Computed values

## CaFe2PAs in #107
RPBE results
density of states within about 0.4 eV of the Fermi level: 0.543 states/eV per atom

## Ti2Pd3Si2 in #160
PW91 results
density of states within about 0.4 eV of the Fermi level: 0.452 states/eV per atom

## Nb2MoSi6 in #21
rSCAN results
density of states within about 0.4 eV of the Fermi level: 0.294 states/eV per atom

## MnFe3 in Cmmm
LDA results
density of states within about 0.4 eV of the Fermi level: 1.179 states/eV per atom
spin polarisation near the Fermi level: 37.58 %
largest spin moment on one atom: 2.250 μB

## Si2CGe in #186, neutral point defect V(Si) (3-fold site), 32-atom supercell
PBEsol results
density of states within about 0.4 eV of the Fermi level: 0.194 states/eV per atom

## orthorhombic PdS2 in #61
rev-vdW-DF2 results
density of states within about 0.4 eV of the Fermi level: 0.161 states/eV per atom

## NaBa3N in P63/mmc, C substituting for N, 1 in 6
r²SCAN results
density of states within about 0.4 eV of the Fermi level: 0.695 states/eV per atom

## Mn3PtNi8 in P4/mmm, Co substituting for Ni (site 2 of 3), 12.5% Co
PBEsol results
density of states within about 0.4 eV of the Fermi level: 1.101 states/eV per atom
spin polarisation near the Fermi level: -7.77 %
net spin moment of the cell: 15.64 μB
largest spin moment on one atom: 3.295 μB

## LiAg7 in #225, point defect Cu(Ag) (next to 12 Ag), 1 in every 28 substituted
LDA results
density of states within about 0.4 eV of the Fermi level: 0.285 states/eV per atom

## NbSi5C6 in P3m1
PBE results
density of states within about 0.4 eV of the Fermi level: 0.199 states/eV per atom

## TaWSe4, Sb substituting for W in a sheet, 25% Sb
PBE results
density of states within about 0.4 eV of the Fermi level: 0.348 states/eV per atom

## In2Ga4N3As3 in #156, point defect C(N) (site 3 of 3), 16.7% C substitution
PBE results
density of states within about 0.4 eV of the Fermi level: 0.161 states/eV per atom

## LiAg2Cd in #225, neutral point defect Li(Cd), 32-atom supercell
PBE results
density of states within about 0.4 eV of the Fermi level: 0.311 states/eV per atom

## HfCoNiSi2 in I-4m2
PBEsol results
density of states within about 0.4 eV of the Fermi level: 0.645 states/eV per atom
spin polarisation near the Fermi level: 0.61 %
largest spin moment on one atom: 0.259 μB

## Sr2Pt5Cd5 in #38, neutral point defect V(Sr), 36-atom supercell
PBEsol results
density of states within about 0.4 eV of the Fermi level: 0.391 states/eV per atom

## CoNiAl3 in #160
AM05 results
density of states within about 0.4 eV of the Fermi level: 0.856 states/eV per atom
spin polarisation near the Fermi level: -34.49 %
largest spin moment on one atom: 1.043 μB

## HfCo2 in #227
PBEsol results
density of states within about 0.4 eV of the Fermi level: 1.297 states/eV per atom

## NbCo2Al in #123, neutral point defect Co(Nb), 32-atom supercell
PBEsol results
density of states within about 0.4 eV of the Fermi level: 0.750 states/eV per atom

## ZrMoS4 in #8
r²SCAN+rVV10 results
remark: doubtful
density of states within about 0.4 eV of the Fermi level: 0.166 states/eV per atom

## Ba2IrO4 in #139
r²SCAN results
density of states within about 0.4 eV of the Fermi level: 0.428 states/eV per atom

## half-Heusler IrMnSb in F-43m, neutral Sb interstitial, 24-atom cell
PBEsol results
density of states within about 0.4 eV of the Fermi level: 0.481 states/eV per atom
spin polarisation near the Fermi level: 25.63 %
net spin moment of the cell: 27.98 μB
largest spin moment on one atom: 3.525 μB

## Ta2WMoSe8 in Pmm2
PBE+D3(BJ) results
remark: doubtful: the average over energy may be far from the value at the Fermi level itself, and can even change the other way
density of states within about 0.4 eV of the Fermi level: 0.469 states/eV per atom

## A15 Cr3Si, point defect Ga(Si), 25% Ga substitution
PBE results
density of states within about 0.4 eV of the Fermi level: 0.704 states/eV per atom

## FeSi-type PtAl, neutral point defect B(i), 32-atom supercell
PBEsol results
density of states within about 0.4 eV of the Fermi level: 0.192 states/eV per atom